First-principles data

We ran scalar-relativistic ωB97M-V on an isolated pair of neutral Zn and Cs atoms (lowest electronic state found, head-on collision, by centre-of-mass energy) (remark: not checked against measurements) and found that its minimum internuclear distance at a collision energy of 1000 eV is 0.650 Å and its minimum internuclear distance at a collision energy of 3000 eV is 0.4627 Å.

When a pair of neutral Tc and Pt atoms in vacuum (lowest electronic state found, head-on collision, by centre-of-mass energy) is calculated with scalar-relativistic MP2 (remark: not checked against measurements; lacks spin-orbit coupling, which matters here; far from CCSD(T), as second order isn't enough), the minimum internuclear distance at a collision energy of 1 eV is 1.797 Å, the minimum internuclear distance at a collision energy of 3 eV is 1.730 Å and the minimum internuclear distance at a collision energy of 10 eV is 1.588 Å.

When a pair of neutral Mn and Ta atoms in vacuum (lowest electronic state found, head-on collision, by centre-of-mass energy) is calculated with scalar-relativistic MP2 (remark: not checked against measurements; lacks spin-orbit coupling, which matters here; less sure, as one determinant describes the pair poorly), the minimum internuclear distance at a collision energy of 100 eV is 1.021 Å.

When a pair of neutral Zn and Te atoms in vacuum (lowest electronic state found, head-on collision, by centre-of-mass energy) is calculated with scalar-relativistic PBE0 (remark: not checked against measurements), the minimum internuclear distance at a collision energy of 1 eV is 1.933 Å, the minimum internuclear distance at a collision energy of 3 eV is 1.814 Å, the minimum internuclear distance at a collision energy of 10 eV is 1.607 Å, the minimum internuclear distance at a collision energy of 30 eV is 1.372 Å, the minimum internuclear distance at a collision energy of 100 eV is 1.106 Å and the minimum internuclear distance at a collision energy of 300 eV is 0.881 Å.

We ran scalar-relativistic Hartree-Fock on a pair of neutral Br and Tl atoms in vacuum (lowest electronic state found, head-on collision, by centre-of-mass energy) (remark: not checked against measurements) and found that its minimum internuclear distance at a collision energy of 300 eV is 0.960 Å, its minimum internuclear distance at a collision energy of 1000 eV is 0.711 Å and its minimum internuclear distance at a collision energy of 3000 eV is 0.518 Å.

We ran scalar-relativistic CCSD(T) on an isolated system of two neutral rhodium atoms (lowest electronic state found, head-on collision, by centre-of-mass energy) (remark: not checked against measurements; less sure, as one determinant describes the pair poorly) and found that its minimum internuclear distance at a collision energy of 1000 eV is 0.693 Å.

We ran scalar-relativistic MP2 on an isolated pair of neutral Ge and La atoms (lowest electronic state found, head-on collision, by centre-of-mass energy) (remark: not checked against measurements) and found that its minimum internuclear distance at a collision energy of 1 eV is 1.978 Å, its minimum internuclear distance at a collision energy of 3 eV is 1.886 Å, its minimum internuclear distance at a collision energy of 100 eV is 1.176 Å, its minimum internuclear distance at a collision energy of 300 eV is 0.911 Å, its minimum internuclear distance at a collision energy of 1000 eV is 0.668 Å and its minimum internuclear distance at a collision energy of 3000 eV is 0.472 Å.

When a pair of neutral Mg and P atoms in vacuum (lowest electronic state found, head-on collision, by centre-of-mass energy) is calculated with scalar-relativistic MP2 (remark: not checked against measurements), the minimum internuclear distance at a collision energy of 3000 eV is 0.231 Å.